Computed values

When Al8CoNi4 (R-3m) is calculated with r²SCAN, the enthalpy of formation is -0.52 eV/atom. When Br3Lu (R-3) is calculated with HSE06+D3, the V/N is 31.8 Å3/atom. We ran r²SCAN on In5PbBi4 (I-4) and found that its V/N is 38.5 Å3/atom. When Ti3V2P3 (P63/mcm) is calculated with PBE, the density is 5.15 g/cm^3, the signed distance to the hull of all other phases (positive above) is 79 meV/atom, the cohesive energy Ec is 5.68 eV/atom and the density of states at the Fermi level is 0.78 per eV per atom. When Br6PdV2 (P-31m) is calculated with r2SCAN+U+rVV10, the net magnetic moment μ is 0.00 Bohr magnetons per atom. When CuMnS2Tl (Cccm) is calculated with r2SCAN linear response, the linear-response magnon bandwidth W is 128 meV and the linear-response magnon speed is 56.1 km/s. When CsAgO2 (Cmcm) is calculated with r²SCAN, the energy required to liberate one O2 molecule is 0.92 eV per molecule and the mass loss as O2 in the first decomposition step is 5.9 %. When FeNa3O4 (Pmn2_1) is calculated with r2SCAN+U, the density is 3.13 g/cm^3.